With r2SCAN+rVV10, we obtain for a polar o-phase (Pca21) HfO$_{2}$ (001) film with 6 layers of metal ions and vacuum on both sides (1 by 2 cell, polar axis c, positive face takes up 2 OH⁻ and negative face an equal number of H⁺ per 52 Å² cell) (remark: not checked against measurements) an average bond length of 2-fold coordinated O at the negative polar surface of 2.01 Å, a mean net atomic charge from Bader analysis for oxygen bonded to 2 cations on the face at the negative end of the polarisation of -1.26 e, an average bond length of 3-fold coordinated O at the negative polar surface of 2.14 Å, a mean net atomic charge from Bader analysis for oxygen bonded to 3 cations on the face at the negative end of the polarisation of -1.32 e, an average bond length of 4-fold coordinated O at the negative polar surface of 2.22 Å and a mean net atomic charge from Bader analysis for oxygen bonded to 4 cations on the face at the negative end of the polarisation of -1.35 e.
With r2SCAN+rVV10, we obtain for a polar o-phase (Pca21) ZrO$_{2}$ (101) film with 8 layers of metal ions and vacuum on both sides (unpassivated film, in-plane lattice biaxially strained by -1.5%, c is the polar axis, surface names follow its pre-relaxation polarization) (remark: not checked against measurements; the film left that phase as it relaxed, and what it became depends on the search) an average M–O_2c bond length on the positive polar face of 2.05 Å, an average Bader charge on O atoms bonded to 2 cations at the positively polarized surface of -1.27 e, an average M–O_3c bond length on the positive polar face of 2.12 Å and an average Bader charge on O atoms bonded to 3 cations at the positively polarized surface of -1.31 e.